Formula; Space group; Case; Functional; Remark; Result
amorphous InGaZnO4; -; "Zn atom (bonded to 4 O; 3.96 Å from the defect) at interstitial H (charge -1; as H on metal; nearest metals Ga at 1.6 Å, Zn at 2.0 Å, Ga at 2.8 Å, In at 3.0 Å and Ga at 3.3 Å)"; HSE06 on r2SCAN geometries; "such values missed their lab check; a learned potential made the glass; usually not the lowest form at this charge; includes a lasting rearrangement of the glass"; quadrupole coupling C_Q of ⁶⁷Zn 30.8 MHz
cubic Zr3Al; Pm-3m; Zr interstitial (Zr_i); RPBE; "not checked against measurements; its lowest form is Zr on Al's site plus Al interstitial"; "effective formation energy (stoichiometric crystal at 300 °C) 3.97 eV; binding energy (positive if they attract) (Zr on Al's site and Al interstitial) 0.51 eV"
pristine molybdenum (110) substrate; -; "C atom (bonded to 3 H and C; one of 2 alike) of intact adsorbed SiMe3(NEt2), coverage = 0.89/nm2"; PBEsol ΔSCF on r2SCAN+rVV10 geometries; "not checked against measurements; the hole is probably overscreened in this small cell; a charge-transfer final state, so the main line may lie higher"; core-level C 1s binding-energy shift (relative to C bonded to 3 H and C in gaseous SiMe3(NEt2), after adding the adsorbate-free surface's work function) -0.06 eV
reaction Ir(MeCp)(chd)* → Ir(cyclo[CH2CHCHCHCHCH])(MeCp)* + H* on Ir(111); -; chd: 1,3-cyclohexadiene; r2SCAN+rVV10//rev-vdW-DF2; this method puts whole depositions too far uphill; reaction energy (each species adsorbed separately) -3.16 eV